Calculated properties

We ran optB88-vdW//rev-vdW-DF2 on the reaction HCOOH* → CHOH* + O* on Ir(111) precovered with 1.9 hfac per nm² (1.61 nm² cell, hfac: hexafluoroacetylacetonate) (remark: the same calculation in rev-vdW-DF2 missed its lab check on clean surfaces' barriers) and found that its barrier height from the adsorbed reactant to the transition state is 1.00 eV and its transition-state energy relative to the separately adsorbed products is 0.70 eV. When interstitial H in amorphous Ga-Zn oxide (Ga:Zn = 1:5) is calculated with HSE06 + transition-state theory with r2SCAN prefactors (remark: a learned potential made the glass; the activation energy is too high, to judge by measurements), the SD over samples of the activation energy for defect diffusion (charge +1, 100–400 °C) is 0.22 eV. We ran LAK on r2SCAN geometries on an In atom (bonded to 5 O; to 6 O without the defect; 2.46 Å from the defect) at an O vacancy holding one H (charge +1; as H on metal; the missing O was bonded to 2 In, 1 Ga and 1 Zn; nearest metals Ga at 1.8 Å, Zn at 2.1 Å, In at 2.2 Å, In at 2.5 Å and In at 3.4 Å) in a-InGaZnO (In:Ga:Zn = 3:2:1) (remark: such values missed their lab check, which had only other elements; a learned potential made the glass) and found that its C_Q(¹¹⁵In) is -222 MHz. When an O vacancy with added 2 Cl (charge 0; 0.4 Å into the amorphous InGaZnO4 from the interface; nearest its centre are Cl at 0.9 Å, Cl at 2.4 Å and Al at 2.5 Å) in a stack of amorphous Al2O3 on amorphous InGaZnO4 is calculated with PBEsol on HSE06 geometries (remark: atoms' shifts narrowly missed their lab check; one small model of the interface; includes a wider rearrangement of the stack), the defect-induced initial-state O 1s core-level shift for one atom 3.3 Å from the defect center is 0.00 eV, the defect-induced initial-state Zn 2p core-level shift for one atom 3.3 Å from the defect center is 0.18 eV, the defect-induced initial-state O 1s core-level shift for one atom 3.4 Å from the defect center is -0.53 eV, the initial-state O 1s core-level shift (CLS) in binding energy due to the defect for a single atom at 3.5 Å from its centre (lower in value of 2 inequivalent sites there) is -0.14 eV, the defect-induced O 1s BE shift without final-state effects (one atom 3.5 Å from the defect center, higher signed value of the 2 site types there) is -0.08 eV and the defect-induced initial-state O 1s core-level shift for one atom 3.8 Å from the defect center is -0.16 eV. When the band of the torsion of OH bonded to Si (one mode per cell) at the reacting site after the step O-HfBr3* + H → O-HfBr2* + HBr (earlier: HfBr4 binds at O-H and loses Br as HBr) on α-cristobalite SiO2(101) slab bearing 4.9 single silanols (≡Si-OH) per square nanometer of surface (1.6 nm² cell) is calculated with rev-vdW-DF2 (remark: such values missed their lab check in r2SCAN+rVV10; the product may have lower forms), the harm. freq. is 459 cm⁻¹. We ran r²SCAN on a vanadium-on-silicon substitution paired with a carbon antisite on the silicon site in 4H-SiC (P63mc, No. 186) (4H polytype, charge +1, on the Si site with 4 C at 1.88 to 1.89 Å and the Si site with 4 C at 1.89 to 1.90 Å) and found that its Bader partial charge q on one carbon atom lying 1.0 Å from the defect center is -1.65 e, its Bader partial charge q on one carbon atom lying 1.5 Å from the defect center is 0.10 e, its C Bader charge averaged over 2 atoms located 2.3 Å from the center of the defect is -2.00 e, its C Bader charge averaged over 2 atoms located 2.5 Å from the center of the defect is -2.32 e, its Si Bader charge averaged over 2 atoms located 2.6 Å from the center of the defect is 2.70 e and its Bader partial charge q on one carbon atom lying 3.0 Å from the defect center is -1.98 e. When the nitrogen vacancy paired with a silicon-on-boron substitution in h-BN (at the measured lattice, charge +1, spin 1/2, about C2 symmetry, nucleus: Si with 2 N at 1.71 Å, part of the defect, 2.21 Å from the atom with the most spin) is calculated with PBEsol on HSE06 geometries, the Voronoi spin population of the atom is 0.187 electrons. When a zinc-on-aluminum substitution paired with a carbon-on-aluminum substitution in alpha-Al2O3 (R-3c, No. 167) (in its lowest form at each charge) is calculated with HSE (remark: not checked against measurements), the relaxation volume in charge state +1 with the Fermi level at the valence band maximum is 7.6 Å3 and the relaxation volume in charge state +1 with the Fermi level at the conduction band minimum is 15.8 Å3. We ran RPBE on Nb self-diffusion in bulk bcc Nb (remark: the same calculation in r2SCAN missed its lab check) and found that its migration barrier of the Nb vacancy is 0.44 eV and its migration barrier of the Nb self-interstitial is 0.23 eV. When the aqueous cleavage of the Si-H bond of SiH3-H by F⁻ with NH4⁺ (3 further explicit waters, etchant at 1 mol/L, its parts already together, associative path) is calculated with DLPNO-CCSD(T)/CBS//B3LYP-D4 plus ωB97M-V/SMD solvation (remark: this method missed its lab check), the Δ‡G at 25 °C (greatest increase from the reactants or any preceding local minimum) is 92.8 kJ mol⁻¹ and the log10 of the Eyring rate constant per bond (s⁻¹) at 25 °C and 1 M preassociated etchant is -3.5. When SiHCl3* → SiCl3* + H* on Si-terminated PtSi(011) (b < a < c) with 6.3 Cl nm⁻² preadsorbed (1.58 nm² cell) is calculated with RPBE//rev-vdW-DF2 (remark: the surface itself rearranges; the reactant is unbound in this method, so this means little), the barrier height from the adsorbed reactant to the transition state is 2.39 eV. We ran BEEF-vdW on rescaled rev-vdW-DF2 geometries on F at a subsurface interstitial site of Al-terminated NiAl(100) (the most weakly bound atom of an adsorbed layer of 10.6 F atoms/nm² (7 per cell), with the others left on the surface, most stable site up to 2.15 Å deep) (remark: the same calculation in rev-vdW-DF2 missed its lab check on pure metals; reference state: metastable, as a structure with a displaced host atom lies lower) and found that its relative energy (on-surface fluorine taken as zero) is 1.85 eV. We ran LAK on r2SCAN geometries on an O atom (bonded to 4 In; 4.00 Å from the defect) at an O vacancy with one H 2.4 Å away (charge -1; as H on metal; the missing O was bonded to 2 In and 2 Zn; the metals nearest to the vacant site are In at 1.8 Å, Zn at 2.2 Å, In at 2.4 Å, Zn at 2.4 Å and Zn at 3.5 Å) in non-crystalline In-Zn oxide of metal composition In:Zn = 1:2 (remark: such values missed their lab check; a learned potential made the glass; it may ionize in a larger cell; metals trap two of the electrons, and in HSE06 such forms are almost never as stable as charge +1) and found that its ¹⁷O quadrupole coupling constant (C_Q) is 2.15 MHz. When SiH3 adsorbed on Mo(110) precovered with 2.3 (Cp) per nm² (1.75 nm² cell) is calculated with RPBE//rev-vdW-DF2 (remark: the same calculation in rev-vdW-DF2 missed its lab check on clean surfaces), the ΔEf [SiH4(g)/H2(g) reference] is -1.44 eV. When the reaction Mo((CH3)3CN)2(N(CH3)2)2(g) + 2 SiH3N(CH3)2(g) → MoSi2(s) + 2 CH3C(CH2)CH3(g) + 4 CH3NCH2(g) + 6 H2(g) + N2(g) is calculated with optB88-vdW//rev-vdW-DF2 (remark: this method missed its lab check, putting depositions too far uphill), the reaction energy (electronic) is 5.62 eV, the Gibbs free energy of reaction at 200 °C and 1 bar partial pressure of each gas is -2.06 eV, the Gibbs free energy of reaction at 300 °C and 1 bar partial pressure of each gas is -3.41 eV and the Gibbs free energy of reaction at 400 °C and 1 bar partial pressure of each gas is -4.76 eV. We ran CCSD(T)//ωB97X-D3(BJ) on Cl atom loss from gaseous CoCl(CO)3 to form Co(CO)3 (remark: not checked against measurements; some of this molecule's thresholds have a large triples correction; a ground state's spin is unsure; spin-contaminated) and found that its bond dissociation energy D_0 is 3.49 eV. When defect complex of C_O and H near the interface of amorphous HfO2 on amorphous InGa3Zn2O8 (0.1 Å into the amorphous HfO2 from interface 1) is calculated with HSE (remark: one site in one model; one charge is only metastable; the glass itself may hold the carrier; includes a wider rearrangement of the stack; its depth differs with its charge; this method missed its lab check), the (+5/+1) charge transition level above the VBM of amorphous InGa3Zn2O8 is 3.29 eV and the (+1/-1) charge transition level above the VBM of amorphous InGa3Zn2O8 is 3.75 eV. We ran transition-state theory on ωB97M-V//r2SCAN+rVV10 on the reaction O-Sn(iPr)(NMe2)2* + H2O → O-Sn(iPr)(NMe2)(OH)* + HNMe2 (co-reactant's ligand exchange; following O-H* + Sn(iPr)(NMe2)3 → O-Sn(iPr)(NMe2)2* + HNMe2; the grafted Sn is bonded to one O and two OH of the surface) on OH-terminated β-Ga2O3(010) with 5.8 terminal OH/nm² plus 5.8 bridging OH/nm² (1.37 nm² cell) (remark: r2SCAN+rVV10 missed its lab check on barriers; a barrierless path may exist; a higher saddle may lie on the way; the barrier may be largely the molecule's release from another site; the products lie above the transition state; the reference surface relaxed to a lower form) and found that its log10 of the rate constant in s⁻¹ from the adsorbed state at 400 °C is 4.6. We ran optB88-vdW//rev-vdW-DF2 on the reaction HCl* → Cl* + H* on Si-terminated NiSi2(111) precovered with 5.2 Cl per nm² (1.15 nm² cell) (remark: not checked against measurements) and found that its energy change of the surface reaction, each species adsorbed on its own is -0.93 eV. When an O atom (bonded to 2 In and 1 Ga at 1.86 to 2.19 Å) in a-InGaZnO (In:Ga:Zn = 3:1:1) (defect-free, quenched sample 8) is calculated with r²SCAN (remark: such values missed their lab check; a learned potential made the glass), the ¹⁷O quadrupole coupling constant (C_Q) is 5.30 MHz and the electric field gradient asymmetry parameter is 0.55. When NH2NH adsorbed on Rh(211) precovered with 1.7 hfac per nm² (1.78 nm² cell, hfac: hexafluoroacetylacetonate) is calculated with rev-vdW-DF2 (remark: this method missed its lab check on clean surfaces; the layer rearranges into a higher form than its reference, and a lower one may exist; the layer has a lower arrangement that the search missed; the search may have missed a lower arrangement of the layer; the clean surface's cell may differ in width), the ΔE_ads relative to the clean surface (positive = weaker adsorption) is -0.12 eV. We ran r2SCAN ΔSCF on r2SCAN+rVV10 geometries on a surface Si atom (bonded to 2 Si and 3 Ti, and to O of the adsorbate; 0.1 Å below the adsorbate-free surface's top heavy atom) beside reacted W(CO)6 (split into C6O5W (on Si and Ti) and O (on Si and Ti)) on clean (001) face of TiSi2 in the C54 structure (coverage 0.64 per nm²) (remark: its lab check passed, but had no case like this; the thin slab distorts; the surface is metastable, as it has a lower form; other products may be lower) and found that its binding energy of the Si 2p3/2 photoemission line (zero at the Fermi level, calibrated using one measured line) is 99.80 eV, its Si 2p3/2 relative binding energy (substrate line set to zero) is 0.83 eV, its initial-state Si 2p3/2 chemical shift referenced to the substrate signal is 0.84 eV and its screening component of the substrate-referenced silicon 2p3/2 binding-energy shift is -0.01 eV. When an O atom (neighbours Ga at 1.92 Å (which has 4 O), Ga at 1.93 Å (6 O), In at 2.23 Å (4 O), In at 2.62 Å (7 O); 2.34 Å from the defect) at an O vacancy (charge 0; the missing O was bonded to 2 In and 1 Ga; nearest metals In at 1.5 Å, In at 1.8 Å, Ga at 1.9 Å, Ga at 3.5 Å and In at 3.6 Å) in non-crystalline In-Ga oxide of metal composition In:Ga = 2:1 (1 eV broadening, energy scale calibrated to ZnO's measured peak) is calculated with r2SCAN with half a core hole (remark: not checked against measurements; a learned potential made the glass), the O K-edge σ_abs at peak 1 of 3 is 1.00 Mb, the O K-edge absorption cross section at the 2nd of 3 peaks is 1.10 Mb and the O K-edge XAS peak height (absolute cross section, 3rd of 3 peaks) is 0.58 Mb. When adsorbed SiH4 on Si-terminated TaSi2(10-12) carrying 7.9 pre-adsorbed Br per nm² (1.53 nm² cell) is calculated with rev-vdW-DF2 (remark: the surface itself rearranges; it may split as it lands; the layer has a lower arrangement that the search missed; may include a further rebuilding of the surface), the intramolecular Si–H bond length of the adsorbed species is 1.49 Å.